Within r2SCAN meta-GGA, a NbTi₅C₄(112̄) slab (C2/m) is found to have an E_vac − EF of 3.83 eV.
a RuMoV₂(210) slab (Fm3̄m) was studied in r2SCAN+rVV10, where its E_vac − EF equals 4.28 eV.
a lutetium tritelluride(001) slab (P2₁/c) was studied in r2SCAN+rVV10, where its E_vac − EF equals 6.13 eV.
Within r2SCAN+rVV10, the (0001) surface of Th2CBi2 (R-3m) is found to have an E_vac − EF of 4.94 eV.
Within r2SCAN meta-GGA, an InAu₃AgPd₅(113) slab (P4/nmm) is found to have an E_vac − EF of 4.82 eV.
Within r2SCAN meta-GGA, a CsCl-type ruthenium monosilicide(211) slab is found to have an E_vac − EF of 4.83 eV.
Within r2SCAN meta-GGA, a FeNbAs(110) slab (F4̄3m) (treated as non-magnetic) is found to have an E_vac − EF of 4.00 eV.
a Ti₃Al₂O₂N₄(0001) slab (R3̄m) was studied in r2SCAN meta-GGA, where its E_vac − EF equals 2.76 eV.
Within r2SCAN meta-GGA, an Al₂AuRh(001) slab (Cmme) is found to have an E_vac − EF of 4.77 eV.
Within r2SCAN meta-GGA, a Cu₆As(0001) slab (P6₃/m) is found to have an E_vac − EF of 4.72 eV.
a Pt₇MgLu₆(022̄1) slab (R3̄) was studied in r2SCAN meta-GGA, where its E_vac − EF equals 3.57 eV.
The (130) surface of Ta3AlC (Cmcm) was studied in r2SCAN meta-GGA, where its E_vac − EF equals 4.55 eV.
an Os₅Si₄(101̄7) slab (R3̄m) was studied in r2SCAN meta-GGA, where its E_vac − EF equals 4.92 eV.
The (101) surface of Na3PtAg2Sn3 (Pnma) was studied in r2SCAN meta-GGA, where its E_vac − EF equals 3.15 eV.
a Pd₆PaNa(100) slab (P4/mmm) was studied in r2SCAN meta-GGA, where its E_vac − EF equals 3.38 eV.
a Sn₃GaPd₂(0001) slab (R3̄m) was studied in r2SCAN meta-GGA, where its E_vac − EF equals 4.27 eV.
a Ni₃Na₂Ge₅(100) slab (Ibam) (treated as non-magnetic) was studied in r2SCAN+rVV10, where its E_vac − EF equals 2.95 eV.
Within r2SCAN meta-GGA, the (20-25) surface of Zr2Fe3Ni (R-3m) is found to have an E_vac − EF of 3.82 eV.
a Ti₄C₃Bi(0001) slab (P6₃/mmc) was studied in r2SCAN meta-GGA, where its E_vac − EF equals 4.73 eV.
a Co₂ZrSi₂(011) slab (Pbcm) was studied in r2SCAN meta-GGA, where its E_vac − EF equals 4.25 eV.
Within r2SCAN meta-GGA, the (011) surface of FeCo2Si3 (P212121) is found to have an E_vac − EF of 5.10 eV.
Within r2SCAN meta-GGA, the (110) surface of NiGaSi (F-43m) (no spin) is found to have an E_vac − EF of 4.84 eV.
a V₂TaO₆(101) slab (P4₂/mnm) was studied in r2SCAN meta-GGA, where its E_vac − EF equals 5.15 eV.
a ZrEu₄N₄(001) slab (C2/m) was studied in r2SCAN meta-GGA, where its E_vac − EF equals 2.34 eV.
Within r2SCAN meta-GGA, the (101) surface of Sr6In2NF (I4/mmm) is found to have an E_vac − EF of 2.98 eV.
The (10-1) surface of Al2ZrSn4O13 (P2/m) was studied in r2SCAN meta-GGA, where its E_vac − EF equals 6.82 eV.
Within r2SCAN+rVV10, an Ir₂Os(111) slab (P4/mmm) is found to have an E_vac − EF of 5.07 eV.
a Ga₂Os₅Ta₂(100) slab (Cmcm) was studied in r2SCAN meta-GGA, where its E_vac − EF equals 4.72 eV.
The (100) surface of LaCoAl (C2/m) (no spin) was studied in r2SCAN meta-GGA, where its E_vac − EF equals 3.13 eV.
an AuCu3-type lanthanum tristannide(211) slab was studied in r2SCAN meta-GGA, where its E_vac − EF equals 3.71 eV.
Within r2SCAN meta-GGA, the (01-11) surface of MgAl2Ge2 (P-3m1) is found to have an E_vac − EF of 3.83 eV.
Within r2SCAN meta-GGA, an AlCa₅SiSb(210) slab (Ima2) is found to have an E_vac − EF of 3.09 eV.